## Al₂B₂P₃Sb (R3m)
PET-MAD-S 1.6 (machine-learned potential) results
bulk modulus B: 98 GPa

## Rh₃Sn (Pm-3m)
HSE results
bulk modulus B: 230 GPa

## MgCdHg₂Te₄ (P-42m)
LDA results
bulk modulus B: 47 GPa

## Ta₃B₂S (P6₃/mmc)
GGA-PBEsol results
bulk modulus B: 224 GPa

## Ti₃Mo₃AgAl (R3)
PET-MAD-S 1.6 (machine-learned potential) results
bulk modulus B: 156 GPa

## TiNb7 (P4/mmm)
GGA-PBEsol results
bulk modulus B: 172 GPa

## MgZr₂Ti (P4/mmm)
MACE-MPA-0 (machine-learned potential) results
bulk modulus B: 76 GPa

## InAl₂As₃ (Imm2)
GGA-PBEsol results
bulk modulus B: 67 GPa

## ScAlRu₂ (Fm-3m)
GGA-PBEsol results
bulk modulus B: 183 GPa

## Sr₄Mg₂Sb₃As (Cm)
PET-OMat-S (machine-learned potential) results
bulk modulus B: 34 GPa

## PbSiS₂Se₂ (C2)
GGA-PBEsol results
bulk modulus B: 15 GPa

## MgZrAuAg (F-43m)
r²SCAN results
bulk modulus B: 115 GPa